Simulation summary

formula	space group	functional	mean energy of the filled carbon 2p states measured from the valence band edge [eV]	H 1s orbital occupancy per atom	mean energy of the filled hydrogen 1s states measured from the valence band edge [eV]
C₉H₂₇Si₃Sn	R32, no. 155	r2SCAN+rVV10	-4.31	0.6	-4.70